DFT results

With LDA, we obtain for Al$_{6}$TeSe$_{2}$S$_{3}$ (Cm) (remark: doubtful: it includes the strain energy of another functional's geometry) an E$_{f}$ of -0.80 eV/atom.